crystal; space group; system; method; minimum optical phonon frequency ω_min at the Γ point (imaginary modes negative) [cm⁻¹]
IrInO4; I41md; -; SevenNet-l3i5 (machine-learned potential); 87.29
InAl3N2As2; #156; at 5 GPa; r2SCAN; 53.70